Computed values

Experimentally, AlMn (τ, P4/mmm) has an ordered moment of 1.94 μB (for Mn).
Task: estimate the r²SCAN result for AlMn (P4/mmm, no. 123).
Answer: average DOS within approximately ±0.4 eV of the Fermi level 0.505 states/eV per atom, spin polarization around the Fermi energy -44.48 % and maximum spin magnetic moment on a single atom 2.640 μ_B

Task: estimate the r2SCAN+SOC result for ZnAuY2 (P4/mmm, no. 123).
Answer: average DOS within approximately ±0.4 eV of the Fermi level 0.600 states/eV per atom

Q: What does LDA give for a neutral Co antisite on the Ir site (CoIr) (next to 8 Ir and 5 Si) in CoIr3Si2 (Pmc21, no. 26) (simulation box of 24 atoms)?
A: The average DOS within approximately ±0.4 eV of the Fermi level is 0.786 states/eV per atom, the spin polarization around the Fermi energy is -6.57 %, the net spin magnetic moment per cell is 2.022 μ_B and the maximum spin magnetic moment on a single atom is 0.443 μ_B.

Q: What does r2SCAN+rVV10 give for NiSc2La (P4/mmm, no. 123)?
A: The average DOS within approximately ±0.4 eV of the Fermi level is 1.044 states/eV per atom.

Task: estimate the r²SCAN result for Ni2PtFe (I4/mmm, no. 139).
Answer: average DOS within approximately ±0.4 eV of the Fermi level 0.723 states/eV per atom, spin polarization around the Fermi energy -63.72 % and maximum spin magnetic moment on a single atom 3.278 μ_B

Q: What does HSEsol give for B2 AlRu (Pm-3m, no. 221)?
A: The average DOS within approximately ±0.4 eV of the Fermi level is 0.576 states/eV per atom.

Task: estimate the HISS result for a neutral vacant Sr site (VSr) (site 2 of 3) in Ag4CaSr3 (P4/mmm, no. 123) (simulation box of 32 atoms).
Answer: average DOS within approximately ±0.4 eV of the Fermi level 0.541 states/eV per atom

Task: estimate the GGA-PBEsol result for ZnAl5Fe8Ge2 (I4mm, no. 107) (pair arrangement: intermediate).
Answer: average DOS within approximately ±0.4 eV of the Fermi level 1.041 states/eV per atom, spin polarization around the Fermi energy -47.29 %, net spin magnetic moment per cell 9.106 μ_B, maximum spin magnetic moment on a single atom 1.101 μ_B and E_int of the pair (< 0 for attraction) -0.039 eV

Task: estimate the r2SCAN+rVV10 result for a neutral Pd-on-Si antisite in Pd4Ni2Ge2Si (Amm2) (36-atom cell).
Answer: average DOS within approximately ±0.4 eV of the Fermi level 0.425 states/eV per atom

Task: estimate the GGA-PBEsol result for an Al substitutional on Ge (AlGe) in HfGeS (P4/nmm, no. 129) (site fraction 1/8).
Answer: average DOS within approximately ±0.4 eV of the Fermi level 0.169 states/eV per atom

Q: What does GGA-PBEsol give for a neutral Si antisite on the Fe site (SiFe) in Co5Fe2Si (Pbam, no. 55) (simulation box of 32 atoms)?
A: The average DOS within approximately ±0.4 eV of the Fermi level is 0.828 states/eV per atom, the spin polarization around the Fermi energy is -8.55 %, the net spin magnetic moment per cell is 37.94 μ_B and the maximum spin magnetic moment on a single atom is 2.616 μ_B.

Task: estimate the HSE06 result for Ge substituting for Au in Au (Im-3m) (1 in 32).
Answer: average DOS within approximately ±0.4 eV of the Fermi level 0.243 states/eV per atom

Task: estimate the r²SCAN result for a Cd substitutional on Zn (CdZn) (next to 2 Ga and 1 Zn) in Ga2Zn4Ba3 (C2/m, no. 12) (site fraction 1/12).
Answer: average DOS within approximately ±0.4 eV of the Fermi level 0.724 states/eV per atom

Task: estimate the GGA-PBEsol result for Sn3Ge3Si2 (Pm, no. 6).
Answer: average DOS within approximately ±0.4 eV of the Fermi level 0.082 states/eV per atom

Q: What does HSE06 give for Cu3Pt3Ti2 (R32, no. 155)?
A: The average DOS within approximately ±0.4 eV of the Fermi level is 0.297 states/eV per atom.

Task: estimate the r²SCAN result for a Ga substitutional on Sc (GaSc) (next to 3 As, 2 S and 1 Sb) in Sc6SbAs3S2 (P-1, no. 2) (site fraction 1/18).
Answer: average DOS within approximately ±0.4 eV of the Fermi level 0.316 states/eV per atom

Task: estimate the r2SCAN-L result for S substituting for Se in Sc3Bi2Se (C2/m) (1 in 6).
Answer: average DOS within approximately ±0.4 eV of the Fermi level 0.475 states/eV per atom

Task: estimate the SG4 result for a neutral Ga interstitial in Ca2ZnGa6 (C2/m) (36-atom cell).
Answer: average DOS within approximately ±0.4 eV of the Fermi level 0.321 states/eV per atom

Task: estimate the LDA result for MoZr3Si2 (Pmc21, no. 26).
Answer: average DOS within approximately ±0.4 eV of the Fermi level 0.738 states/eV per atom

Task: estimate the HSE06 result for a Cl substitutional on P (ClP) in Pa3P4 (I-43d, no. 220) (site fraction 1/16).
Answer: average DOS within approximately ±0.4 eV of the Fermi level 0.788 states/eV per atom

Task: estimate the r²SCAN result for a Sb substitutional on Si (SbSi) (next to 3 Ru, 4 Sc and 2 Ti) in Ru3TiSc2Si3 (Cm, no. 8) (site fraction 1/9).
Answer: average DOS within approximately ±0.4 eV of the Fermi level 0.402 states/eV per atom

Q: What does r²SCAN give for a neutral H interstitial in MgY3Sc3Se8 (R-3m) (30-atom cell)?
A: The average DOS within approximately ±0.4 eV of the Fermi level is 0.304 states/eV per atom.

Q: What does HSE06 give for a neutral vacant Pd site (VPd) (10-fold site) in Pd6Ca2Ge3 (P31m, no. 157) (simulation box of 33 atoms)?
A: The average DOS within approximately ±0.4 eV of the Fermi level is 0.376 states/eV per atom.

Q: What does LDA give for Cu2Ag8Mn (C2/m, no. 12)?
A: The average DOS within approximately ±0.4 eV of the Fermi level is 0.324 states/eV per atom, the spin polarization around the Fermi energy is -16.66 % and the maximum spin magnetic moment on a single atom is 3.910 μ_B.

Task: estimate the HSE06 result for a neutral Sc antisite on the Pd site (ScPd) (next to 3 Al, 6 Pd and 5 Sc) in AlPd3Sc2 (P-3m1, no. 164) (simulation box of 48 atoms).
Answer: average DOS within approximately ±0.4 eV of the Fermi level 0.438 states/eV per atom

Q: What does TPSS give for Nb substituting for Ta in theta-TaN (P-6m2) (12.5% Nb)?
A: The average DOS within approximately ±0.4 eV of the Fermi level is 0.062 states/eV per atom.

Task: estimate the GGA-PBEsol result for a neutral Ti vacancy (site 2 of 3) in Ti5N2 (P-1) (28-atom cell).
Answer: average DOS within approximately ±0.4 eV of the Fermi level 0.777 states/eV per atom

Task: estimate the vdW-DF-cx result for In2Y6O (Fm-3m, no. 225).
Answer: average DOS within approximately ±0.4 eV of the Fermi level 0.897 states/eV per atom

Task: estimate the r2SCAN+SOC result for a neutral vacant Nb site (VNb) (site 6 of 6) in IrNb14Ta (Cmmm, no. 65) (simulation box of 32 atoms).
Answer: average DOS within approximately ±0.4 eV of the Fermi level 1.109 states/eV per atom

Task: estimate the r²SCAN result for Ag4Be2SiGeTe8 (Amm2, no. 38).
Answer: average DOS within approximately ±0.4 eV of the Fermi level 0.187 states/eV per atom

Task: estimate the r²SCAN result for Ni7As2Te (I4/mmm, no. 139).
Answer: average DOS within approximately ±0.4 eV of the Fermi level 0.699 states/eV per atom

Q: What does LDA give for P substituting for C in Sc2C (P-3m1) (1 in 9)?
A: The average DOS within approximately ±0.4 eV of the Fermi level is 0.888 states/eV per atom.